Computed values

Crystal  Case  Method  Remark  Result
two-atom system of uncharged O and Te in free space  most stable electronic state found, E = 0 for the dissociated atoms  scalar-relativistic ωB97M-V  not checked against measurements  potential energy of interaction with the atoms 0.2 Å apart 7701.3 eV; potential energy of interaction with the atoms 0.25 Å apart 4748.2 eV; potential energy of interaction with the atoms 0.3 Å apart 3123.7 eV; potential energy of interaction with the atoms 0.35 Å apart 2175.7 eV; potential energy of interaction with the atoms 0.4 Å apart 1571.9 eV; potential energy of interaction with the atoms 0.45 Å apart 1149.9 eV
two-atom system of uncharged Cs and Lu in free space  most stable electronic state found, E = 0 for the dissociated atoms  scalar-relativistic Hartree-Fock  not checked against measurements  potential energy of interaction with the atoms 1.5 Å apart 50.98 eV; potential energy of interaction with the atoms 1.6 Å apart 37.25 eV; potential energy of interaction with the atoms 1.8 Å apart 20.35 eV; potential energy of interaction with the atoms 2 Å apart 11.37 eV; potential energy of interaction with the atoms 2.2 Å apart 6.436 eV; potential energy of interaction with the atoms 2.4 Å apart 3.614 eV